Calculated properties

TASK on r²SCAN+rVV10 geometries predicts that a slab of Pca2_1 Hf0.5Zr0.5O2(111) in contact on both sides with the (111) surface of short-circuited rhodium electrodes (6 cation planes thick, ordered alloy, fcc Rh strained to fit the film, abrupt single-domain model, polarization counted from cubic fluorite, with 1/2 O added for each outermost cation at its top interface, polarized away from the top interface) (remark: the same calculation in HSE06 missed its lab check) has a Φn (P pointing away from the interface) of 3.13 eV, an n-type SBH (polarization into the interface) of 2.62 eV, a depth of the valence-band maximum below the electrode Fermi level (P away from the interface) of 2.17 eV and an EF − EV at the interface that the polarisation points towards of 2.68 eV.
PBEsol with a finer k-mesh on r²SCAN+rVV10 geometries gives the short-circuited TiC(111)/wz-Ga0.67Sc0.33N(0001)/TiC(111) heterostructure with each electrode terminated by its C plane (rock-salt TiC contacts strained to fit a film 8 cation layers thick, ordered alloy with the less common cation in zigzag chains, single polarization domain) (remark: the same calculation in HSE06 missed its lab check; the electrode is strained by up to 6.3%; an electrode reconstructed; an interface reacted) a Φn (P pointing away from the interface) of 1.23 eV, an n-type SBH (polarization into the interface) of 1.36 eV, a depth of the valence-band maximum below the electrode Fermi level (P away from the interface) of 1.82 eV and an EF − EV at the interface that the polarisation points towards of 1.69 eV.
r²SCAN+rVV10 predicts that a shorted capacitor of wurtzite Al0.67Sc0.33N (0001) between Ti-ended TiN(111) electrodes (8 cation planes thick, ordered alloy with zigzag chains of the rarer cation, rock-salt TiN strained to fit the film, abrupt single-domain model, with 1/3 N removed and 1/3 O added for each outermost cation at its top interface, polarized away from the top interface) (remark: the same calculation in HSE06 missed its lab check; the electrode is strained by up to 5.6%) has a Φn (P pointing away from the interface) of 0.42 eV, an n-type SBH (polarization into the interface) of 1.81 eV, a depth of the valence-band maximum below the electrode Fermi level (P away from the interface) of 3.01 eV and an EF − EV at the interface that the polarisation points towards of 1.62 eV.
PBEsol with a finer k-mesh on r²SCAN+rVV10 geometries gives a polar Pca2_1 HfO2(001) slab between the Ti faces of two TiN(111) electrodes shorted together (8 cation planes thick, rock-salt TiN strained to fit the film, abrupt single-domain model, polarization counted from cubic fluorite, with 1/2 O added and 1/2 H added for each outermost cation at its top interface, polarized toward the top interface) (remark: the same calculation in HSE06 missed its lab check) a Φn (P pointing away from the interface) of 0.93 eV, an n-type SBH (polarization into the interface) of 1.02 eV, a depth of the valence-band maximum below the electrode Fermi level (P away from the interface) of 3.46 eV and an EF − EV at the interface that the polarisation points towards of 3.37 eV.
HSE06 band edges on the r²SCAN+rVV10 line-up gives a PbZr0.5Ti0.5O3(001) thin-film capacitor (polar tetragonal P4mm phase) with TiC(001) electrodes at zero bias (short circuit) (16 cation planes thick, ending in (Zr,Ti)O2 below and PbO above, ordered alloy, rock-salt TiC strained to fit the film, abrupt single-domain model, polarized away from the top interface) (remark: this method missed its lab check; the electrode is strained by up to 7.7%; carriers spilled into the film in r2SCAN+rVV10, so barriers and fields reflect a pinned band edge, not the interface) a Φn (P pointing away from the interface) of 1.77 eV, an n-type SBH (polarization into the interface) of 0.22 eV, a depth of the valence-band maximum below the electrode Fermi level (P away from the interface) of 1.79 eV and an EF − EV at the interface that the polarisation points towards of 3.34 eV.
RPBE on r²SCAN+rVV10 geometries gives a shorted capacitor of tetragonal (P4mm) PbTiO3 (001) between VN(001) electrodes (16 cation planes thick, ending in TiO2 below and PbO above, rock-salt VN strained to fit the film, abrupt single-domain model, polarized away from the top interface) (remark: the same calculation in HSE06 missed its lab check; the electrode is strained by up to 5.3%; sensitive to the k-mesh; carriers spilled into the film in r2SCAN+rVV10, so barriers and fields reflect a pinned band edge, not the interface) a Φn (P pointing away from the interface) of -0.17 eV, an n-type SBH (polarization into the interface) of -0.25 eV, a depth of the valence-band maximum below the electrode Fermi level (P away from the interface) of 1.91 eV and an EF − EV at the interface that the polarisation points towards of 2.00 eV.
PBEsol on r²SCAN+rVV10 geometries gives a polar Pca2_1 Hf0.5Zr0.5O2(001) slab between the Ti faces of two TiN(111) electrodes shorted together (8-cation-plane film, ordered alloy, TiN (rock salt) strained in-plane to the film, abrupt interfaces, single domain, P referenced to cubic fluorite, Al replacing the metal in the electrode's interfacial plane at the top interface, P pointing away from the top interface) (remark: the same calculation in HSE06 missed its lab check; the film became distorted at an interface) a Φn (P pointing away from the interface) of 0.66 eV, an n-type SBH (polarization into the interface) of 0.31 eV, a depth of the valence-band maximum below the electrode Fermi level (P away from the interface) of 3.35 eV and an EF − EV at the interface that the polarisation points towards of 3.70 eV.
PBEsol with a finer k-mesh on r²SCAN+rVV10 geometries gives a shorted capacitor of wurtzite Al0.67Sc0.33N (0001) on Pt(111) and under Ti(0001) (8 cation planes thick, ordered alloy with zigzag chains of the rarer cation, fcc Pt and hcp Ti strained to fit the film, single domain, polarized toward the top interface) (remark: the same calculation in HSE06 missed its lab check; an electrode reconstructed; an interface reacted) a Φn (P pointing away from the interface) of 1.21 eV, an n-type SBH (polarization into the interface) of 0.61 eV, a depth of the valence-band maximum below the electrode Fermi level (P away from the interface) of 1.28 eV and an EF − EV at the interface that the polarisation points towards of 1.88 eV.
PBEsol with a finer k-mesh on r²SCAN+rVV10 geometries gives a short-circuited capacitor of tetragonal P4mm BaTiO3 (001) between a SrO-terminated SrRuO3(001) bottom electrode and a Pd(001) top electrode (thickness 17 cation planes, TiO2 ending, SrRuO3 (cubic perovskite) and Pd (fcc) strained to fit the film, abrupt monodomain, downward polarization) (remark: the same calculation in HSE06 missed its lab check; sensitive to spin; a band edge is near the Fermi level in r2SCAN+rVV10, so carriers may spill into the film) a Φn (P pointing away from the interface) of 0.37 eV, an n-type SBH (polarization into the interface) of 0.01 eV, a depth of the valence-band maximum below the electrode Fermi level (P away from the interface) of 1.45 eV and an EF − EV at the interface that the polarisation points towards of 1.81 eV.
TASK on r²SCAN+rVV10 geometries gives a slab of Pca2_1 Hf0.5Zr0.5O2(111) in contact on both sides with the (111) surface of short-circuited iridium electrodes (6 cation planes thick, ordered alloy, fcc Ir strained to fit the film, abrupt single-domain model, polarization counted from cubic fluorite, with 1/2 O removed and 1/2 F added for each outermost cation at its top interface, polarized away from the top interface) (remark: the same calculation in HSE06 missed its lab check) a Φn (P pointing away from the interface) of 2.20 eV, an n-type SBH (polarization into the interface) of 2.68 eV, a depth of the valence-band maximum below the electrode Fermi level (P away from the interface) of 3.10 eV and an EF − EV at the interface that the polarisation points towards of 2.62 eV.
RPBE on r²SCAN+rVV10 geometries gives a shorted capacitor of wurtzite Al0.67Sc0.33N (0001) between Pt(111) electrodes (8 cation planes thick, ordered alloy with zigzag chains of the rarer cation, fcc Pt strained to fit the film, abrupt single-domain model, with Al in place of the metal of the electrode's first plane at its top interface, polarized away from the top interface) (remark: the same calculation in HSE06 missed its lab check; an electrode reconstructed) a Φn (P pointing away from the interface) of 1.92 eV, an n-type SBH (polarization into the interface) of 1.96 eV, a depth of the valence-band maximum below the electrode Fermi level (P away from the interface) of 1.07 eV and an EF − EV at the interface that the polarisation points towards of 1.03 eV.
PBEsol on r²SCAN+rVV10 geometries gives a shorted capacitor of polar (Pca21) ZrO2 (001) between N-ended ZrN(111) electrodes (8 cation planes thick, rock-salt ZrN strained to fit the film, single domain, polarization counted from cubic fluorite) (remark: the same calculation in HSE06 missed its lab check; the electrode is strained by up to 6.2%; an electrode reconstructed; an interface reacted) a Φn (P pointing away from the interface) of 1.86 eV, an n-type SBH (polarization into the interface) of 1.28 eV, a depth of the valence-band maximum below the electrode Fermi level (P away from the interface) of 2.04 eV and an EF − EV at the interface that the polarisation points towards of 2.62 eV.
HSE06 band edges on the r²SCAN+rVV10 line-up gives a polar tetragonal (P4mm) PbZr0.5Ti0.5O3(001) slab between the (001) faces of two short-circuited nickel electrodes (16 cation planes thick, ending in (Zr,Ti)O2 below and PbO above, ordered alloy, fcc Ni strained to fit the film, single domain, polarized toward the top interface) (remark: this method missed its lab check) a Φn (P pointing away from the interface) of 1.79 eV, an n-type SBH (polarization into the interface) of 1.33 eV, a depth of the valence-band maximum below the electrode Fermi level (P away from the interface) of 1.75 eV and an EF − EV at the interface that the polarisation points towards of 2.21 eV.
PBEsol with a finer k-mesh on r²SCAN+rVV10 geometries predicts that a ferroelectric o-phase (Pca21) Hf0.5Zr0.5O2 (001) layer between two grounded Cr (110) contacts (8 cation monolayers, no alloy disorder, single-domain state, abrupt contacts to bcc Cr strained onto the film, P defined relative to centrosymmetric cubic fluorite) (remark: the same calculation in HSE06 missed its lab check; the electrode is strained by up to 5.4%) has a Φn (P pointing away from the interface) of 1.40 eV, an n-type SBH (polarization into the interface) of 1.69 eV, a depth of the valence-band maximum below the electrode Fermi level (P away from the interface) of 2.65 eV and an EF − EV at the interface that the polarisation points towards of 2.36 eV.
spin-polarized r²SCAN+rVV10 on geometries relaxed without spin predicts that an MFM capacitor of tetragonal (P4mm) PbTiO3 (001) with its Co-terminated CoAl(001) top and bottom electrodes shorted (16 cation planes thick, ending in TiO2 below and PbO above, CsCl-type CoAl strained to fit the film, abrupt single-domain model, polarized toward the top interface) (remark: the same calculation in HSE06 missed its lab check; carriers spilled into the film in r2SCAN+rVV10, so barriers and fields reflect a pinned band edge, not the interface) has a Φn (P pointing away from the interface) of 0.89 eV, an n-type SBH (polarization into the interface) of -0.19 eV, a depth of the valence-band maximum below the electrode Fermi level (P away from the interface) of 1.11 eV and an EF − EV at the interface that the polarisation points towards of 2.19 eV.
RPBE on r²SCAN+rVV10 geometries predicts that the short-circuited TiN(111)/wz-AlN(0001)/TiN(111) heterostructure with each electrode terminated by its Ti plane (8 cation planes thick, rock-salt TiN strained to fit the film, abrupt single-domain model, with 1/3 N removed for each outermost cation at its top interface, polarized away from the top interface) (remark: the same calculation in HSE06 missed its lab check) has a Φn (P pointing away from the interface) of 0.95 eV, an n-type SBH (polarization into the interface) of 2.16 eV, a depth of the valence-band maximum below the electrode Fermi level (P away from the interface) of 3.42 eV and an EF − EV at the interface that the polarisation points towards of 2.21 eV.
r²SCAN+rVV10 gives a shorted capacitor of polar (Pca21) Hf0.5Zr0.5O2 (111) between Ru(0001) electrodes (6 cation planes thick, ordered alloy, hcp Ru strained to fit the film, abrupt single-domain model, polarization counted from cubic fluorite, with Sr in place of all the outermost cations and 1 O removed for each outermost cation at its top interface, polarized toward the top interface) (remark: the same calculation in HSE06 missed its lab check; rough, as the potential in the film isn't linear) a Φn (P pointing away from the interface) of 1.65 eV, an n-type SBH (polarization into the interface) of 2.67 eV, a depth of the valence-band maximum below the electrode Fermi level (P away from the interface) of 3.02 eV and an EF − EV at the interface that the polarisation points towards of 1.99 eV.
RPBE on r²SCAN+rVV10 geometries predicts that a short-circuited LaNiO3(001)/Hf0.5Zr0.5O2(001)/LaNiO3(001) capacitor with a polar Pca2_1 film and LaO-terminated electrodes (8 cation planes thick, ordered alloy, cubic perovskite LaNiO3 strained to fit the film, abrupt single-domain model, polarization counted from cubic fluorite) (remark: the same calculation in HSE06 missed its lab check; the electrode is strained by up to 6.2%; an electrode reconstructed) has a Φn (P pointing away from the interface) of 2.74 eV, an n-type SBH (polarization into the interface) of 2.40 eV, a depth of the valence-band maximum below the electrode Fermi level (P away from the interface) of 1.38 eV and an EF − EV at the interface that the polarisation points towards of 1.72 eV.
TASK on r²SCAN+rVV10 geometries gives a shorted capacitor of polar (Pca21) Hf0.5Zr0.5O2 (111) between Pt(111) electrodes (6 cation planes thick, ordered alloy, fcc Pt strained to fit the film, abrupt single-domain model, polarization counted from cubic fluorite, with 1/2 O removed and 1/2 N added for each outermost cation at its top interface, polarized toward the top interface) (remark: the same calculation in HSE06 missed its lab check; an electrode reconstructed) a Φn (P pointing away from the interface) of 2.83 eV, an n-type SBH (polarization into the interface) of 2.59 eV, a depth of the valence-band maximum below the electrode Fermi level (P away from the interface) of 2.50 eV and an EF − EV at the interface that the polarisation points towards of 2.74 eV.
PBEsol on r²SCAN+rVV10 geometries predicts that the Pd(111)/w-Ga0.67Sc0.33N(0001)/Pd(111) capacitor in short circuit (sharp-interface monodomain model, 8 cation planes, ordered supercell with zigzag minority-cation chains, Pd (fcc, Fm-3m) strained to the film's in-plane cell) (remark: the same calculation in HSE06 missed its lab check) has a Φn (P pointing away from the interface) of 1.96 eV, an n-type SBH (polarization into the interface) of 1.82 eV, a depth of the valence-band maximum below the electrode Fermi level (P away from the interface) of 1.08 eV and an EF − EV at the interface that the polarisation points towards of 1.22 eV.
RPBE on r²SCAN+rVV10 geometries gives the Pt(111)/w-AlN(0001)/Pt(111) capacitor in short circuit (8 cation planes thick, fcc Pt strained to fit the film, single domain, with 1/3 O added for each outermost cation at its top interface, polarized away from the top interface) (remark: the same calculation in HSE06 missed its lab check; an electrode reconstructed; an interface reacted) a Φn (P pointing away from the interface) of 2.89 eV, an n-type SBH (polarization into the interface) of 3.03 eV, a depth of the valence-band maximum below the electrode Fermi level (P away from the interface) of 1.45 eV and an EF − EV at the interface that the polarisation points towards of 1.32 eV.
HSE06 band edges on the r²SCAN+rVV10 line-up gives a wurtzite-phase ZnO (0001) layer between two grounded Re (0001) contacts (t = 8 cation planes, hcp Re with in-plane lattice set to the film's, uniformly polarized) (remark: this method missed its lab check; an interface reacted; a band edge is near the Fermi level in r2SCAN+rVV10, so carriers may spill into the film) a Φn (P pointing away from the interface) of -0.41 eV, an n-type SBH (polarization into the interface) of 0.40 eV, a depth of the valence-band maximum below the electrode Fermi level (P away from the interface) of 2.96 eV and an EF − EV at the interface that the polarisation points towards of 2.14 eV.
RPBE on r²SCAN+rVV10 geometries gives a wurtzite-phase Zn0.67Mg0.33O (0001) layer between two grounded Ti (0001) contacts (8 cation layers thick, ordered alloy with zigzag minority-cation chains, hcp Ti strained to match the film, single domain) (remark: the same calculation in HSE06 missed its lab check; an electrode reconstructed; an interface reacted; a band edge is near the Fermi level in r2SCAN+rVV10, so carriers may spill into the film) a Φn (P pointing away from the interface) of -0.53 eV, an n-type SBH (polarization into the interface) of -0.30 eV, a depth of the valence-band maximum below the electrode Fermi level (P away from the interface) of 2.36 eV and an EF − EV at the interface that the polarisation points towards of 2.13 eV.
RPBE on r²SCAN+rVV10 geometries gives a ferroelectric o-phase (Pca21) Hf0.5Zr0.5O2 (001) layer between two grounded Mo (110) contacts (8 cation planes thick, ordered alloy, bcc Mo strained to fit the film, abrupt single-domain model, polarization counted from cubic fluorite, with Zn in place of all the outermost cations and 1 O removed for each outermost cation at its top interface, polarized toward the top interface) (remark: the same calculation in HSE06 missed its lab check; the film became distorted at an interface) a Φn (P pointing away from the interface) of 1.46 eV, an n-type SBH (polarization into the interface) of 1.52 eV, a depth of the valence-band maximum below the electrode Fermi level (P away from the interface) of 2.66 eV and an EF − EV at the interface that the polarisation points towards of 2.59 eV.